{"formula": "orthorhombic Ni₂Ti", "sg": "Cmcm, orthorhombic", "case": "uniaxial [010] strain of +2%", "xc": "HISS", "remark": "doubtful: the average over energy may be far from the value at the Fermi level itself, and can even change the other way", "density of states within about 0.2 eV of the Fermi level [states/eV per atom]": 0.460}
{"formula": "Nb3WO8", "sg": "Pm-3m", "case": "+2.4% uniaxial strain along [111]", "xc": "r²SCAN", "lattice constant a [Å]": 4.964, "density [g/cm³]": 8.025, "mean distance to the nearest neighbour [Å]": 2.116, "shortest distance from W to its first shell of neighbours [Å]": 2.099, "longest distance from W to its first shell of neighbours [Å]": 2.124, "mean transverse strain [%]": -0.956}
{"formula": "triclinic MoTi₅", "sg": "P1̄, triclinic", "xc": "EAM (force field)", "volume [Å³ per atom]": 17.4}
{"formula": "triclinic ordered Hf₀.₂₅Zr₀.₇₅O₂", "sg": "P1, triclinic", "xc": "r2SCAN+D3(BJ)", "remark": "doubtful: it includes the strain energy of another functional's geometry", "energy of mixing from HfO2 and ZrO2 in the P21/c structure [meV/atom]": 0.443}
{"formula": "tetragonal ZnBeTe₂", "sg": "P4̄m2, tetragonal", "case": "uniaxial [110] strain of +0.8%", "xc": "r²SCAN", "mean lattice thermal conductivity at 300 K [W/(m K)]": 20.04, "lattice thermal conductivity across the c axis at 300 K [W/(m K)]": 21.14, "lattice thermal conductivity along the c axis at 300 K [W/(m K)]": 17.85, "mean lattice thermal conductivity at 300 K with a single isotope of each element [W/(m K)]": 22.07}
{"formula": "tetragonal GaHg₂CuSe₄", "sg": "I4̄2m, tetragonal", "xc": "PET-OMAD-S (machine-learned potential)", "bulk modulus [GPa]": 57}
{"formula": "hexagonal IrTiSi", "sg": "P6̄2m, hexagonal", "xc": "GGA-PBEsol", "volume [Å³ per atom]": 14.2}
{"formula": "rhombohedral ordered Si₀.₅Ge₀.₂₅Sn₀.₂₅", "sg": "R3m, rhombohedral", "case": "under an applied pressure of 8 GPa", "xc": "GFN1-xTB (tight binding)", "volume [Å³ per atom]": 22.5}
{"formula": "CdSnSe2", "sg": "P4/mmm", "xc": "MS2", "formation energy [eV per atom]": -0.43}
{"formula": "zinc-blende CdS", "sg": "F-43m", "case": "-1% biaxial strain in the (110) plane", "xc": "GGA-PBEsol", "energy relative to the unstrained cell [meV/atom]": 1.636, "mean in-plane stress, positive in tension [GPa]": -0.888}
{"formula": "tetragonal ordered Ir₂Ge₀.₅Si₀.₅", "sg": "P4mm, tetragonal", "xc": "PET-OMat-S (machine-learned potential)", "lowest optical phonon at the zone centre (negative if imaginary) [cm⁻¹]": -29.62}
{"formula": "hexagonal SnTe", "sg": "P6₃/mmc, hexagonal", "xc": "r²SCAN", "lattice constant a [Å]": 4.403, "lattice constant c [Å]": 7.854, "density [g/cm³]": 6.205, "mean distance to the nearest neighbour [Å]": 3.212, "mean distance from Sn to its 6 nearest neighbours [Å]": 3.212, "measured": "SnTe (rock salt, Fm-3m): density 6.4 g/cm³ (300 K)"}